| formula | symmetry | system | functional | remark | result |
|---|---|---|---|---|---|
| double perovskite MgLa2GeO6 | - | gadolinium replacing lanthanum (GdLa), 1-in-6 replacement | r²SCAN | - | total spin moment per cell 7 μ_B; maximum site-projected spin moment 6.761 μ_B |
| monoclinic SrTiP2O8 | C2/c, monoclinic | germanium replacing phosphorus (GeP), 1-in-8 replacement | r²SCAN | - | total spin moment per cell 1 μ_B; maximum site-projected spin moment 0.662 μ_B |
| cubic NaCaCrH6 | F-43m, cubic | manganese replacing chromium (MnCr), 1-in-4 replacement | r²SCAN | - | total spin moment per cell 11 μ_B; maximum site-projected spin moment 2.181 μ_B |
| triclinic CaHCl2 | P-1, triclinic | tellurium replacing chlorine (TeCl) (site 1 of 2), 1-in-20 replacement | r²SCAN | - | total spin moment per cell 1 μ_B |
| rhombohedral SrNi2As2O8 | R-3, rhombohedral | chlorine replacing oxygen (ClO) (4-fold site), 1-in-32 replacement | GAM | - | total spin moment per cell 15 μ_B; maximum site-projected spin moment 1.551 μ_B |
| monoclinic YSc2In3Se6 | C2/m, monoclinic | lead replacing indium (PbIn) (site 1 of 2), 1-in-9 replacement | PBEsol | doubtful: the moment doesn't fit the electron count, so bands are partly filled on this k-mesh | total spin moment per cell 0.861 μ_B; maximum site-projected spin moment 0.145 μ_B |
| cubic Mn6FeGaN2 | Fm-3m, cubic | neutral gallium-on-manganese antisite (GaMn), 40-atom supercell | HSE12 | - | total spin moment per cell 95.55 μ_B; maximum site-projected spin moment 3.606 μ_B |
| orthorhombic AgCrTiS4 | I212121, orthorhombic | neutral silver-on-chromium antisite (AgCr), 28-atom supercell | LDA | doubtful: the moment doesn't fit the electron count, so bands are partly filled on this k-mesh | total spin moment per cell 8.36 μ_B; maximum site-projected spin moment 3.012 μ_B |
| hexagonal Al3PAs2 | P63mc, hexagonal | germanium replacing arsenic (GeAs) (site 1 of 2), 1-in-16 replacement | PBEsol | doubtful: the moment doesn't fit the electron count, so bands are partly filled on this k-mesh | total spin moment per cell 0.556 μ_B; maximum site-projected spin moment 0.111 μ_B |
| tetragonal CsRb2IrO4 | I-4m2, tetragonal | neutral oxygen monovacancy (VO), 32-atom supercell | vdW-DF-C09 | doubtful: the moment doesn't fit the electron count, so bands are partly filled on this k-mesh | total spin moment per cell 7.785 μ_B; maximum site-projected spin moment 1.152 μ_B |
| cubic Ca6ZrSe8 | Fm-3m, cubic | neutral hydrogen at an interstitial site (H_i), 30-atom supercell | r2SCAN+D3(BJ) | doubtful: the moment doesn't fit the electron count, so bands are partly filled on this k-mesh | total spin moment per cell 0.556 μ_B; maximum site-projected spin moment 0.161 μ_B |
| tetragonal KAgF4 | I4/mcm, tetragonal | neutral silver monovacancy (VAg), 24-atom supercell | PBEsol+D3(BJ) | - | total spin moment per cell 2.997 μ_B; maximum site-projected spin moment 0.546 μ_B |
| Li2PdBr6 | P-31m | neutral Li interstitial, 27-atom cell | M05-2X | - | total spin moment per cell 1 μ_B; maximum site-projected spin moment 0.160 μ_B |
| trigonal CoPtF6 | P-31c, trigonal | neutral platinum monovacancy (VPt), 48-atom supercell | r2SCAN+rVV10 | - | total spin moment per cell 22 μ_B; maximum site-projected spin moment 2.903 μ_B |
| Ba2Se3S | P1 | As substituting for Se (site 2 of 3), 1 in 18 | PBEsol | - | total spin moment per cell 1 μ_B; maximum site-projected spin moment 0.236 μ_B |
| tetragonal PdCr2Te4 | I41/amd, tetragonal | neutral chromium monovacancy (VCr), 28-atom supercell | HSE03 | - | total spin moment per cell 20.3 μ_B; maximum site-projected spin moment 3.469 μ_B |
| cubic Mg3ZnO4 | P-43m, cubic | phosphorus replacing oxygen (PO), 1-in-16 replacement | PBEsol | - | total spin moment per cell 0.999 μ_B; maximum site-projected spin moment 0.305 μ_B |
| hexagonal LuCuO2 | P63/mmc, hexagonal | titanium replacing lutetium (TiLu), 1-in-8 replacement | MS-PBEl | - | total spin moment per cell 1 μ_B; maximum site-projected spin moment 0.883 μ_B |
| trigonal CdHgTe2 | P3m1, trigonal | bismuth replacing tellurium (BiTe) (site 4 of 6), 1-in-24 replacement | PBEsol | doubtful: the moment doesn't fit the electron count, so bands are partly filled on this k-mesh | total spin moment per cell 0.584 μ_B; maximum site-projected spin moment 0.101 μ_B |
| orthorhombic SrB4O7 | Pmn21, orthorhombic | hydrogen replacing oxygen (HO) (site 3 of 4), 1-in-28 replacement | r²SCAN | doubtful: the cell isn't fully relaxed | total spin moment per cell 1 μ_B; maximum site-projected spin moment 0.192 μ_B |
| MnSbS2Cl | Pnma | Se substituting for S (5-fold site), 1 in 16 | r²SCAN | not the ground state | total spin moment per cell 40 μ_B; maximum site-projected spin moment 4.497 μ_B |
| full-Heusler FeCo2Ge | - | rhodium replacing cobalt (RhCo), 1-in-16 replacement | r²SCAN | - | total spin moment per cell 48 μ_B; maximum site-projected spin moment 3.144 μ_B |
| HfNAt | - | oxygen replacing nitrogen (ON) in a sheet, 1-in-8 replacement | r²SCAN | doubtful | total spin moment per cell 0.333 μ_B; maximum site-projected spin moment 0.022 μ_B |
| monoclinic Mn2PdN | C2/m, monoclinic | oxygen replacing nitrogen (ON), 1-in-8 replacement | HSE12s | - | total spin moment per cell 0.700 μ_B; maximum site-projected spin moment 3.998 μ_B |